DFT results

Task: estimate the MACE-MPA-0 (machine-learned potential) result for BaHOI in P63mc.
Answer: lowest optical phonon at the zone centre (negative if imaginary) 13.93 cm⁻¹

Task: estimate the PET-OMAD-S+D3(BJ) (machine-learned potential) result for Li2TlGaS4 in I-4.
Answer: lowest optical phonon at the zone centre (negative if imaginary) 72.02 cm⁻¹